DFT results

Q: What does optB86b-vdW give for a two-quintuple-layer α-In2Se3 slab (tetrahedral sides adjoining the van der Waals gap) during interlayer slip from AcBbA-BcCaB to AcBbA-CaAbC (in-plane lattice strained +2% along both axes, site letters run upward, cations lowercase and anions uppercase) (remark: not checked against measurements; a layer's own planes slip at some shifts, so it may keep its form only by symmetry; sensitive to the choice of valence shells)?
A: The FK-model line energy of a shear stacking boundary is 0.650 eV/nm, the FK-model line energy of a tensile stacking boundary is 1.165 eV/nm and the tensile DW width (FK model) is 5.63 nm.